compound; space group; case; method; remark; result; expt.
Ge2Al2S5; P-3m1; -; DFT-PBE; doubtful; N(E) within ~0.2 eV of EF 0.036 states/eV per atom; -
Cs4BiTaF12; P-3m1; -; DFT-PBE; -; V/N 24 Å³/atom; -
SnPtSe4; P-3m1; +1.5% uniaxial strain along [11-20]; PBE+D3(BJ); -; V/N 23 Å³/atom; -
3C-SiC; F-43m; -0.75% uniaxial strain along [110]; DFT-PBE; -; "volumetric mass density 3.172 g cm⁻³; avg. NN distance rNN 1.893 angstrom; shortest C nearest-neighbour distance 1.893 angstrom; longest C bond length in the first coordination shell 1.899 angstrom; mean lateral strain ε_lat 0.111 %"; unstrained SiC (β, zincblende, F-43m): density 3.217 g/cm³ (x-ray)
YScN2; C2/m; -; AM05; doubtful: the gap is so narrow that the bands may be crossed or inverted; calculated bandgap 0.0 eV; -
BeCd3S2Se2; P3m1; ε_biax = +0.5% in the (11-20) plane; DFT-PBE; -; electron effective mass 0.13 m_0; -
ordered Ge0.75Si0.25O2; C2/m; +2.25% [100]/[010] shear strain; DFT-PBEsol; -; "avg. NN distance rNN 1.823 angstrom; shortest Ge nearest-neighbour distance 1.845 angstrom; longest Ge bond length in the first coordination shell 1.924 angstrom"; -
SnGe2SiO8; Cmmm; -; DFT-PBEsol; -; V/N 10 Å³/atom; -
LaIrGe; I41md; under uniaxial strain of +0.8% in the [001] direction; DFT-r2SCAN; -; V/N 23 Å³/atom; -
TiTaAl6; P4/mmm; ε_biax = -1% in the (001) plane; DFT-PBE; -; "N(E) within ~0.2 eV of EF 0.265 states/eV per atom; strain energy Es 3.175 meV atom⁻¹; average in-plane stress (tensile positive) -3.130 GPa"; -
Ir4GeSi3; Pm; -; LAK; doubtful: it includes the strain energy of another functional's geometry; enthalpy of formation -0.6 eV/atom; -
Sr2NiMoO6; I4/m; +3% uniaxial strain along [100], other dimensions held; DFT-r2SCAN; -; electron effective mass 1.20 m_0; -
NbWCr2N2; P4mm; -; RPBE; doubtful: the average over energy may be far from the value at the Fermi level itself, and can even change the other way; N(E) within ~0.2 eV of EF 0.397 states/eV per atom; -
Ga2Se2Te; R-3m; on the lattice of Sb2Se2Te; r2SCAN+rVV10; -; N(E) within ~0.2 eV of EF 0.411 states/eV per atom; -
GaAlN2; P3m1; on the lattice of InAlN2; DFT-PBE; -; electron effective mass 0.17 m_0; -
PbSnP2; P3m1; -; PBE+D3(BJ); -; harmonic mean of the directional hole effective masses 0.401 m_0; -
Al; Fm-3m; -; DFT-PBEsol; -; K0 91 GPa; bulk modulus 72.2 GPa (isothermal)
In3GaTe2Se2; P3m1; ε_biax = -3.6% in the (0001) plane; PBE+D3(BJ); -; "strain energy Es 18.38 meV atom⁻¹; average in-plane stress (tensile positive) -2.834 GPa"; -
Pb3TiZr2O9; Cmmm; at 6 GPa; DFT-PBEsol; doubtful; electron effective mass 0.62 m_0; -
Hf2MoNbN4; P-6m2; -; DFT-PBEsol; -; N(E) within ~0.2 eV of EF 0.416 states/eV per atom; -
Pb5SnS4Se2; C2/m; +3% strain along [010], no Poisson relaxation; DFT-PBE; -; "avg. NN distance rNN 3.008 angstrom; shortest Pb nearest-neighbour distance 2.990 angstrom; longest Pb bond length in the first coordination shell 3.112 angstrom"; -
RhIrO4; Cmmm; -; DFT-r2SCAN; -; N(E) within ~0.2 eV of EF 0.513 states/eV per atom; -
Cu6InAuS4; R-3; -; DFT-PBE; -; calculated bandgap 0.0 eV; -
BaLaSn2O6; R32; at 3 GPa; CHGNet 0.3.0 (machine-learned potential); -; V/N 14 Å³/atom; -